Calculated properties

## trigonal MoMgLiCl6 in #163
r²SCAN+U results
valence-band separation Ev1 − Ev2 within the VBM spin channel: 0.02 eV

## monoclinic CrCuTlCl6 in #5
r²SCAN+U+rVV10 results
valence-band separation Ev1 − Ev2 within the VBM spin channel: 0.24 eV